DFT results

Task: estimate the r2SCAN result for an O atom (bonded to 1 In and 3 Zn; 3.09 Å from the defect) at an O vacancy (charge 0; the missing O was bonded to 4 Zn; nearest metals Zn at 1.6 Å, Zn at 1.8 Å, Zn at 1.9 Å, Zn at 2.1 Å and Zn at 3.5 Å) in amorphous indium zinc oxide with an atomic In:Zn ratio of 1:3 (remark: not checked against measurements; a learned potential made the glass; with the core hole its sign may differ).
Answer: initial-state oxygen 1s core-electron binding energy minus its mean value in the film without defects 0.03 eV and initial-state O 1s core-level shift (CLS) from the same atom's binding energy in the pristine structure 0.46 eV